DFT results

| compound | space group | method | result |
|---|---|---|---|
| ZrPtGa5 | P4/mmm | DFT-PBEsol | volume 17.1 Å³ per atom |
| Ge2As2S5 | P-3m1 | r2SCAN+rVV10 | hole mass (harmonic mean over directions) 0.278 m_e |
| Cs2Pd2PtSe4 | Fmmm | DFT-PBEsol | volume 28.4 Å³ per atom |
| FeSi-type CoGe | - | HISS | lowest optical phonon at the zone centre (negative if imaginary) 156.2 cm⁻¹ |